{"compound": "rutile stannic oxide", "space_group": "P4_2/mnm, No. 136", "system": "iron replacing tin (Fe_Sn), charge 0, spin 2, about D2h symmetry", "method": "r2SCAN on HSE06 geometries", "integrated spin density summed over all Fe sites [electrons]": 3.54, "integrated spin density summed over all O sites [electrons]": 0.42, "integrated spin density summed over all Sn sites [electrons]": 0.04}
{"compound": "Ti(OiPr)4 adsorbed on hydroxylated monoclinic HfO2(-111), with 2.3 terminal OH and 2.3 bridging OH per nm²", "system": "molecular adsorption, coverage 0.57 nm⁻²", "method": "RPBE-D3//r2SCAN+rVV10", "remark": "not checked against measurements", "adsorption energy E_ads (negative = exothermic) [eV]": -2.44}
{"compound": "gaseous SiBrI2", "system": "name: bromodiiodosilyl radical", "method": "ωB97X-D3(BJ)", "mode 1 harmonic frequency (6 modes sorted low to high) [cm⁻¹]": 74, "mode 2 harmonic frequency (6 modes sorted low to high) [cm⁻¹]": 85, "mode 3 harmonic frequency (6 modes sorted low to high) [cm⁻¹]": 131, "mode 4 harmonic frequency (6 modes sorted low to high) [cm⁻¹]": 309, "mode 5 harmonic frequency (6 modes sorted low to high) [cm⁻¹]": 436, "mode 6 harmonic frequency (6 modes sorted low to high) [cm⁻¹]": 469}
{"compound": "Ga2S3 (monolayer, structure type α-In2Se3)", "system": "biaxial strain ε = +1%, uniform polarization switching, fixed cell", "method": "PBEsol", "remark": "not checked against measurements", "switching barrier [meV per 5-atom cell]": 108.28}
{"compound": "clean β-Ga2O3(010) surface", "system": "surface O atom (bonded to Ga, and to Hf of the adsorbate; 0.8 Å above the adsorbate-free surface's top heavy atom) beside the adsorbed product of the step HfCl4 → HfCl3* + Cl*, coverage 0.73 × 10¹⁴ cm⁻²", "method": "r2SCAN on r2SCAN+rVV10 geometries", "remark": "the surface is metastable, as it has a lower form; the product may have lower forms", "ground-state q_Bader(O) [e]": -1.21, "O Bader charge (core-hole state, incl. hole charge) [e]": -0.72}
{"compound": "the aqueous cleavage of the Si-Si bond of Si(SiH3)2F-SiH3 (a cluster model of silicon) by water", "system": "3 further explicit waters, in pure water, an alternative to the lowest path found, associative path", "method": "LC-ωPBE-D3(BJ)/SMD//B3LYP-D4", "remark": "this method missed its lab check", "Gibbs free energy barrier at 25 °C (largest rise from the reactants or any preceding minimum) [kJ mol⁻¹]": 118.1}
{"compound": "reactant complex (RC) of MoOCl4(g) + cyclo[OSiH2OSiH2](g) → MoO(OSiH2OSiH2Cl)Cl3(g)", "system": "singlet; second reactant: a molecular model of a siloxane ring of two Si; surface modeled: silica", "method": "ωB97M-V//ωB97X-D3(BJ)", "remark": "not checked against measurements", "ΔH_298 with respect to the isolated reactants [kJ mol⁻¹]": -78.9}
{"compound": "amorphous In-Ga-Zn oxide (In:Ga:Zn = 1:1:4)", "system": "Zn atom (bonded to 4 O at 1.95 to 1.99 Å) (the lower in coupling of 2 such), defect-free, quenched sample 1", "method": "LAK on r2SCAN geometries", "remark": "such values missed their lab check; a learned potential made the glass; the sign means little, as η is near 1", "⁶⁷Zn NMR quadrupolar coupling parameter C_Q [MHz]": -5.2}